DFT results

## 3C-silicon carbide, molybdenum replacing silicon, 3C polytype, charge 0, spin 1, about Td symmetry, nucleus: Si with 4 C at 1.88 to 1.89 Å, 5.34 Å from the atom with the most spin, mean of 12 alike
PBEsol on HSE06 geometries results
remark: the isotropic part lacks core polarization
isotropic ²⁹Si hyperfine coupling a: -1.23 MHz
axial ²⁹Si hyperfine coupling b (A∥ = a + 2b): -0.09 MHz

## α-Al2O3 (space group R-3c), Zn on Al's site next to Zn on Al's site, charge +1, spin 3/2, about C1 symmetry, nucleus: O with 2 Al at 1.87 to 1.95 Å and 2 Zn at 1.99 to 2.05 Å, with the most spin
DFT-HSE06 results
remark: the ground state is unsure
principal ¹⁷O hyperfine value (smallest in size): 15.4 MHz
principal ¹⁷O hyperfine value (middle in size): 18.7 MHz
principal ¹⁷O hyperfine value (largest in size): -52.8 MHz
core-polarization part of the isotropic ¹⁷O hyperfine coupling: 20.8 MHz

## HfSiO4 (space group I41/amd), Al on Si's site next to F on O's site, charge -1, spin 1/2, about Cs symmetry, nucleus: F with 1 Al at 1.74 Å and 2 Hf at 2.23 to 2.35 Å, part of the defect, 2.23 Å from the atom with the most spin
r²SCAN on HSE06 geometries results
remark: this charge is never the stable one
net spin on the atom (in its Voronoi cell): 0.038 electrons

## initially bare MgO(100), then modified (O replaced by 2 Cl: 0.7 per nm²), recoil ejection of MgCl from the surface, kick along the outward normal to the group MgCl as a whole with ligands that it shared with its neighbours, which has 4 Mg-O and 3 Cl-Mg bonds to the surface and whose Mg lies 2.45 Å below the highest atom, 1.41 nm² cell at 0 K, one trajectory after a recoil of 15.18 eV
r²SCAN molecular dynamics results
gain in potential energy (at 7.74 fs): 0.86 eV
gain in potential energy (at 15.67 fs): 2.47 eV
gain in potential energy (at 23.95 fs): 4.06 eV
gain in potential energy (at 32.64 fs): 5.55 eV
gain in potential energy (at 43.32 fs): 7.21 eV
gain in potential energy (at 54.63 fs): 8.30 eV